Simulation summary

ordered TaAs₁.₅P₀.₅ [Cm], +1% uniaxial strain along [001] by PBEsol (remark: without LO-TO splitting) => highest phonon wavenumber at q = 0 (without LO–TO splitting) 343 cm-1